Calculated properties

MgGeIrO6 in P-31c was studied in r²SCAN, where its EFG tensor eigenvalue Vzz for Mg equals -0.12 ×10²¹ V/m², its ηQ(Mg) equals 0.83, its Mg NQCC (absolute value) equals 0.577 MHz, its highest-frequency Mg NQR line equals 0.157 MHz, its EFG tensor eigenvalue Vzz for Ge equals 2.00 ×10²¹ V/m² and its ηQ(Ge) equals 0.04.
Within r²SCAN, Hg4SiS6 in Cc is found to have an EFG tensor eigenvalue Vzz for Si of -0.93 ×10²¹ V/m² and a ηQ(Si) of 0.91.
La3Cu4Sn2Ge2 in Immm was studied in r²SCAN, where its ρλ along the worst axis equals 51.0 ×10⁻¹⁶ Ω m².
RuRh8 in I4/mmm was studied in r²SCAN, where its ωp equals 6.44 eV, its rms band velocity at the Fermi level equals 4.69 ×10⁵ m/s, its ρλ equals 6.05 ×10⁻¹⁶ Ω m², its minimum plasma frequency equals 6.40 eV, its largest principal value of ωp equals 6.50 eV and its resistivity–mean free path product along the best axis equals 5.77 ×10⁻¹⁶ Ω m².
Li4Dy3HoTe8 in R-3m was studied in r2SCAN+rVV10 shifted to the HSE06 gap, where its ordinary refractive index at 589 nm equals 3.25 and its n (E ∥ c, λ = 589 nm) equals 2.98.
Within r²SCAN, Pt2Ag3 in Pm is found to have an avg. Bader charge (Pt) of -0.25 e and an avg. Bader charge (Ag) of 0.16 e.
steedeite (NaMn2H2Si3BO11) was studied in HSE06, where its highest Mn on-site moment magnitude within atom-centered spheres equals 4.29 Bohr magnetons.
anti-Th3P4-type Nd4Bi3 was studied in r2SCAN+rVV10, where its abs(ms) on Nd (SOC, no 4f moments) equals 0.27 Bohr magnetons and its total ms (with SOC, excl. 4f) equals 2.33 μB per formula unit.